## NiRhTe4 (space group #10)
r2SCAN+rVV10 results
unscreened intraband plasma energy: 4.01 eV
lowest bare plasma energy over all polarisations: 3.07 eV
lowest bulk plasmon energy: 18.73 eV
plasmonic quality factor −ε_1/ε_2 at 633 nm: 0.23
solar absorptance at zero transmittance: 39 %
daylight transmission at 10 nm thickness: 22 %